Within rev-vdW-DF2, the loss of one F atom from adsorbed PF$_{2}$ to the Mo(110) surface, leaving PF* and F* (remark: not checked against measurements) is found to have a reaction energy E$_{rxn}$, non-interacting separate adsorbates of -1.27 eV.

RhH(CO)$_{4}$* → RhH(CO)$_{3}$* + CO* on Rh(111) was studied in RPBE//rev-vdW-DF2 (remark: this method puts whole depositions too far uphill; a bond is so stretched that an adsorbate may be little more than its pieces), where its reaction energy E$_{rxn}$, non-interacting separate adsorbates equals -1.08 eV.

Si(CH$_{3}$)(OC(CH$_{3}$)(CHC(CH$_{3}$)(O)))* → SiOC(CH$_{3}$)(CHC(CH$_{3}$)(O))* + CH$_{3}$* on Ru(0001) was studied in rev-vdW-DF2 (remark: not checked against measurements), where its reaction energy E$_{rxn}$, non-interacting separate adsorbates equals 0.34 eV.

*CHNH$_{2}$ → *CHNH + *H on the N/Ti-terminated TiN(100) facet was studied in RPBE//rev-vdW-DF2 (remark: not checked against measurements), where its reaction energy E$_{rxn}$, non-interacting separate adsorbates equals 0.05 eV.